Calculations on C<sub>4</sub>Cl<sub>4</sub>S<sub>3</sub> (P-1, No. 2) with rVV10 yield a lowest optical phonon at the zone centre (negative if imaginary) of 42.43 cm⁻¹.
With GFN1-xTB (tight binding), we obtain for Ge<sub>3</sub>Sn<sub>8</sub>C (P3m1, No. 156) (remark: doubtful: it relaxed to a cell whose proportions differ from the given one's by over 8%) a lowest optical phonon at the zone centre (negative if imaginary) of 12.76 cm⁻¹.